Calculated properties

Ir2RhY3Zn3 (#189) | r2SCAN | nearest neighbours (Rh–Zn): 2.61 Å | nearest neighbours (Ir–Zn): 2.72 Å | nearest neighbours (Y–Rh): 2.88 Å
Ca2AgAu4Ge3 (P-4m2) | r2SCAN | nearest neighbours (Au–Ge): 2.45 Å | nearest neighbours (Ag–Au): 2.69 Å | nearest neighbours (Ca–Ge): 3.32 Å
Ga2Pd5Y (#139) | r2SCAN | nearest neighbours (Pd–Ga): 2.57 Å | nearest neighbours (Y–Pd): 2.92 Å
NaMoSiO5 (C2/c) | r2SCAN+U | nearest neighbours (Si–O): 1.63 Å | nearest neighbours (Mo–O): 1.90 Å | nearest neighbours (Na–O): 2.30 Å
ordered K0.5Li1.5PaS3 (#12) | r2SCAN | nearest neighbours (Li–S): 2.42 Å | nearest neighbours (Pa–S): 2.59 Å | nearest neighbours (K–S): 3.22 Å
Ag2BaGeSSe3 (#8) | r2SCAN+rVV10 | nearest neighbours (Ge–S): 2.22 Å | nearest neighbours (Ge–Se): 2.35 Å | nearest neighbours (Ag–S): 2.59 Å | nearest neighbours (Ba–S): 3.31 Å
Ca2PuSrTe4 (#10) | r2SCAN+rVV10 | nearest neighbours (Ca–Te): 3.16 Å | nearest neighbours (Pu–Te): 3.22 Å | nearest neighbours (Sr–Te): 3.27 Å
C30H36B2O4 (#2) | r2SCAN+rVV10 | nearest neighbours (C–H): 1.08 Å | nearest neighbours (C–O): 1.37 Å | nearest neighbours (C–C): 1.38 Å | nearest neighbours (B–O): 1.39 Å
As2InSr2 (#36) | r2SCAN+rVV10 | nearest neighbours (In–As): 2.70 Å | nearest neighbours (Sr–As): 3.11 Å
ordered Cs0.5Rb0.5Te0.5Se1.5 (#12) | r2SCAN+rVV10 | nearest neighbours (Te–Se): 2.49 Å | nearest neighbours (Rb–Se): 3.41 Å | nearest neighbours (Cs–Se): 3.53 Å
Au2MgZr (#225) | r2SCAN | nearest neighbours (Mg–Au): 2.90 Å | nearest neighbours (Zr–Au): 2.90 Å
IrSiTa (#11) | r2SCAN | nearest neighbours (Ir–Si): 2.36 Å | nearest neighbours (Ta–Si): 2.63 Å
MnS2Se4V2 (#160) | r2SCAN+rVV10 | nearest neighbours (Mn–S): 2.38 Å | nearest neighbours (V–Se): 2.49 Å
C12H16Br2CuN4O4 (#14) | r2SCAN+rVV10 | nearest neighbours (H–O): 0.97 Å | nearest neighbours (N–H): 1.02 Å | nearest neighbours (H–C): 1.08 Å | nearest neighbours (C–O): 1.26 Å | nearest neighbours (N–C): 1.32 Å | nearest neighbours (N–Cu): 1.95 Å
MnThTe3 (Cmcm) | r2SCAN+rVV10 | nearest neighbours (Mn–Te): 2.74 Å | nearest neighbours (Th–Te): 3.17 Å
AgCa2Ge (#225) | r2SCAN | nearest neighbours (Ca–Ag): 3.15 Å | nearest neighbours (Ca–Ge): 3.15 Å
ordered Rb0.4Li0.6F (#72) | r2SCAN | nearest neighbours (Li–F): 1.84 Å | nearest neighbours (Rb–F): 2.64 Å
TiRhPtCu (F-43m) | r2SCAN | nearest neighbours (Rh–Cu): 2.62 Å | nearest neighbours (Ti–Pt): 2.62 Å | nearest neighbours (Ti–Rh): 2.62 Å
Pd3Sc2Si4 (#64) | r2SCAN | nearest neighbours (Pd–Si): 2.42 Å | nearest neighbours (Sc–Si): 2.84 Å
Ge12P3Si16Zn (#1) | r2SCAN | nearest neighbours (Si–P): 2.28 Å | nearest neighbours (Si–Si): 2.33 Å | nearest neighbours (Ge–P): 2.35 Å | nearest neighbours (Zn–Si): 2.35 Å | nearest neighbours (Ge–Si): 2.37 Å
BCrFe (#12) | r2SCAN | nearest neighbours (B–B): 1.79 Å | nearest neighbours (Fe–B): 2.07 Å | nearest neighbours (Cr–B): 2.17 Å
CdNa2O6Rh2 (#12) | r2SCAN | nearest neighbours (Rh–O): 2.00 Å | nearest neighbours (Cd–O): 2.25 Å | nearest neighbours (Na–O): 2.31 Å
CuGdSn (#186) | r2SCAN | nearest neighbours (Cu–Sn): 2.70 Å | nearest neighbours (Gd–Cu): 2.94 Å
Li2Na2Se4Zr (#12) | r2SCAN | nearest neighbours (Li–Se): 2.46 Å | nearest neighbours (Zr–Se): 2.73 Å | nearest neighbours (Na–Se): 2.97 Å